Calculated properties

1. a parallel bilayer of WSi2N4 sliding from AbBcBbA BcCaCcB to AbBcBbA CaAbAaC stacking, at -4% biaxial strain, sites lettered from the bottom, anions in capitals: rev-vdW-DF2 (remark: not checked against measurements) E$_{DW}$ (shear wall, FK model) 1.441 eV/nm, energy per unit length of a tensile strain soliton (FK model) 2.496 eV/nm, tensile domain wall width (Frenkel-Kontorova model) 15.12 nm